r2SCAN meta-GGA predicts that MoCo₂ (space group Cmcm) has a mean Bader charge on molybdenum atoms of 0.48 e and a mean Bader charge on cobalt atoms of -0.24 e.
r²SCAN+rVV10 gives C22H28I4N4O2PtS2 (space group P-1) a mean Bader charge on iodine atoms of -0.16 e.
r2SCAN meta-GGA gives La₃OsO₈ (space group P1̄) a mean Bader charge on lanthanum atoms of 2.18 e, a mean Bader charge on osmium atoms of 2.75 e and a mean Bader charge on oxygen atoms of -1.16 e.
r2SCAN meta-GGA gives Pd₅TlSb (space group P4/mmm) a mean Bader charge on palladium atoms of -0.21 e, a mean Bader charge on thallium atoms of 0.44 e and a mean Bader charge on antimony atoms of 0.62 e.
r²SCAN+rVV10 gives C₁₃H₁₁N₃O₂S (space group P1̄) a mean Bader charge on carbon atoms of 0.03 e, a mean Bader charge on hydrogen atoms of 0.07 e, a mean Bader charge on oxygen atoms of -1.36 e, a mean Bader charge on nitrogen atoms of -0.54 e and a mean Bader charge on sulfur atoms of 3.09 e.
r2SCAN meta-GGA predicts that Ca₂Ni₄Ge₃As (space group P4mm) has a mean Bader charge on calcium atoms of 1.41 e, a mean Bader charge on nickel atoms of -0.23 e, a mean Bader charge on germanium atoms of -0.38 e and a mean Bader charge on arsenic atoms of -0.75 e.
r2SCAN meta-GGA predicts that YMgNi (space group P6̄2m) has a mean Bader charge on yttrium atoms of 1.46 e, a mean Bader charge on magnesium atoms of 1.29 e and a mean Bader charge on nickel atoms of -2.75 e.
r2SCAN meta-GGA predicts that CoAu₄Zn₅ (space group P4/mmm) has a mean Bader charge on cobalt atoms of 0.01 e, a mean Bader charge on gold atoms of -0.64 e and a mean Bader charge on zinc atoms of 0.51 e.
r²SCAN+rVV10 predicts that Cs2Li4BiAs (space group Pmm2) has a mean Bader charge on cesium atoms of 0.66 e, a mean Bader charge on lithium atoms of 0.85 e, a mean Bader charge on bismuth atoms of -2.33 e and a mean Bader charge on arsenic atoms of -2.40 e.
r2SCAN meta-GGA predicts that Hf₄AuAlC₂ (space group P6̄m2) has a mean Bader charge on hafnium atoms of 1.68 e, a mean Bader charge on gold atoms of -1.35 e, a mean Bader charge on aluminum atoms of -0.91 e and a mean Bader charge on carbon atoms of -2.24 e.
r²SCAN+U predicts that NiV(BO3)2 (space group P-1) has a mean Bader charge on nickel atoms of 1.41 e, a mean Bader charge on vanadium atoms of 2.29 e, a mean Bader charge on boron atoms of 2.43 e and a mean Bader charge on oxygen atoms of -1.43 e.
r2SCAN meta-GGA predicts that Ti₂PdN (space group P6₃/mmc) has a mean Bader charge on titanium atoms of 1.52 e, a mean Bader charge on palladium atoms of -1.17 e and a mean Bader charge on nitrogen atoms of -1.88 e.